DFT results

Task: estimate the TASK result for O vacancy near the amorphous SiO2/amorphous InGaZnO4 interface (site in the amorphous InGaZnO4 film, 0.8 Å off interface 1, bonds to 1 gallium, 1 indium and 1 silicon) (remark: one site in one model; the glass itself may hold the carrier; a lower structure may be missing; the same calculation in HSE06 missed its lab check).
Answer: (+2/0) charge transition level above the VBM of amorphous InGaZnO4 2.14 eV

Q: What does HSE give for near-interfacial V_O defect with one N atom added, a-Al2O3 on a-InGaZnO4 (0.4 Å from interface 2 on the amorphous Al2O3 side) (remark: one site in one model; a metastable level; includes a wider rearrangement of the stack; this method missed its lab check)?
A: The (+3/+2) charge transition level above the VBM of amorphous InGaZnO4 is 1.55 eV, the (+2/+1) charge transition level above the VBM of amorphous InGaZnO4 is 2.13 eV and the (+1/0) charge transition level above the VBM of amorphous InGaZnO4 is 2.09 eV.